Calculations on the mean line of the regular Al atoms inside the amorphous Al2O3 in a stack of layer of (100)-oriented o-HfO2 with an amorphous Al2O3 underlayer with PBEsol on HSE06 geometries (remark: one small model of the interface; the frozen core made Al's shifts 12% off in test molecules) yield a standard deviation over atoms of the initial-state Al 2p shift of 0.29 eV.